Computed values

zinc-blende GaAs in F-43m, Pt on Ga's site, charge 0, spin 3/2, about Td symmetry, nucleus: Ga with 4 As at 2.45 to 2.46 Å, 6.92 Å from the atom with the most spin, mean of 12 alike | PBEsol on HSE06 geometries (remark: the ground state is unsure; the isotropic part lacks core polarization) | Fermi contact term for ⁶⁹Ga: 2.01 MHz | anisotropic part (A∥ − a$_{iso}$)/2 of the ⁶⁹Ga hyperfine interaction: 0.24 MHz
amorphous InGaZnO_x (In/Ga/Zn molar ratio 2/3/1), O atom (neighbours Ga at 1.85 Å (which has 4 O), Ga at 1.86 Å (4 O), In at 2.13 Å (5 O); 3.92 Å from the defect) at an O vacancy (charge 0; the missing O was bonded to 1 In and 3 Ga; nearest metals In at 1.8 Å, Ga at 2.0 Å, Ga at 2.3 Å, Ga at 2.3 Å and Zn at 3.5 Å), 1 eV broadening, energies calibrated against the measured ZnO peak | r²SCAN with a full core hole (remark: such values missed their lab check; a learned potential made the glass) | O K-edge absorption onset at a cross section of 0.25 Mb: 532.69 eV | intensity-weighted mean energy of the O K-edge absorption (528–548 eV): 538.45 eV | 1st peak energy in O K-XANES (of 2 peaks): 534.4 eV | photon energy of O K-edge absorption peak 2 of 2: 536.7 eV
hydroxylated bixbyite In$_2$O$_3$(111) with 3.4 bridging OH/nm², reaction O-SnI3* + H2O → O-SnI2(OH)* + HI (co-reactant's ligand exchange; following O-H* + SnI4 → O-SnI3* + HI; the grafted Sn is bonded to one O and one OH of the surface), periodic surface cell, 1.78 nm² | r²SCAN+rVV10 | transition-state interatomic distance of the H–I bond made in the reaction: 1.63 Å | transition-state interatomic distance of the Sn–O bond made in the reaction: 2.01 Å | d(O–H) at the TS (bond cleaved): 2.20 Å | d(Sn–I) at the TS (bond cleaved): 5.07 Å | ν$_i$(TS), lower bound: 24 cm⁻¹
polar orthorhombic HfO$_2$ in Pca2$_1$, orthorhombic, complex of O-site N and O-site C, most stable configuration of each charge state | DD-r²SCAN (remark: the supercell may bias an open shell's anisotropy; not checked against measurements) | lowest principal value of the force dipole tensor at defect charge q = 0 (positive when it dilates the crystal): -12.4 eV | intermediate eigenvalue of the elastic dipole tensor in charge state 0 (positive for lattice expansion): 7.9 eV | largest principal value of the elastic dipole tensor in charge state 0 (positive for lattice expansion): 19.3 eV
tetragonal (P42/nmc) Hf$_{0.5}$Zr$_{0.5}$O$_2$:N,F with anion-site concentrations of 3.12% N and 3.12% F, zero external stress, random alloy modelled by one Hf$_{16}$Zr$_{16}$O$_{60}$N$_2$F$_2$ SQS | r²SCAN+rVV10 (remark: the tetragonal cell is distorted, and is tetragonal only on average) | effective coordination number of fluorine: 2.7 | average bond length l$_{av}$ of F: 2.239 Å | effective coordination number of nitrogen: 3.8 | average bond length l$_{av}$ of N: 2.118 Å
restructured a-Si$_3$N$_4$ bearing F and NH, with 1.7 HF nm⁻² adsorbed, removal of one surface atom as SiF4(g), 1.16 nm^2 surface supercell | RPBE//r²SCAN+rVV10 (remark: not checked against measurements; a rebuilt layer, which a real surface needn't reach; an upper bound; one patch of a glass that a learned potential made) | ΔE$_{rem}$ (minimum over sites found, any ligands supplied by the surface): 4.77 eV
ZnF$_2$(110) carrying one additional ZnF$_2$ formula unit, ligand transfer F* + SiCl2(CH3)2 → Cl* + SiFCl(CH3)2, which hands Cl to the added Zn atom (originally bonded to 5 F), 1.65 nm^2 surface supercell | HSE06-D3(BJ)//r²SCAN+rVV10 (remark: r2SCAN+rVV10 missed its lab check on barriers; the product has a lower form) | overall activation energy with desorption included, taken as the largest climb from any state to a later one: 1.20 eV
aqueous Si-O scission with HF as the etching species (Si(OH)$_2$F-OSiH$_3$ cluster for SiO$_2$), 1 further explicit water, etchant at 1 mol/L, associative path | r²SCAN-D4/SMD//B3LYP-D4 (remark: this method missed its lab check; in ωB97M-V/SMD it lies below a neighboring minimum, so is no barrier from that side) | G$_{rel}$ of the 3rd TS (Si-O bond-breaking step, T = 25 °C, zero at isolated reactants): 30.6 kJ/mol